| Crystal | Space group | System | Method | Remark | E_bind for Mg(Al)^1- + V(Al)^3- → (Mg(Al)-V(Al))^4- (energy released on pairing) [eV] |
|---|---|---|---|---|---|
| wurtzite AlN | P63mc | Mg on Al's site next to a vacancy of Al | PBE0 | Mg_Al–v_Al(-4) may not be converged; Mg_Al–v_Al can rearrange into a lower defect; v_Al can rearrange into a lower defect | -1.35 |